| crystal | symmetry | case | method | result |
|---|---|---|---|---|
| BaCuCoAs<sub>2</sub> | I-4m2 | - | PW91 | net magnetization 0.21 μB/atom |
| Pt<sub>4</sub>Ni<sub>4</sub>Ge<sub>3</sub>Si<sub>5</sub> | Pm | gallium on the platinum site (GaPt) (site 2 of 4), doped with 12.5% gallium | PBEsol | N(E) within ~0.4 eV of E<sub>F</sub> 0.327 states/eV per atom |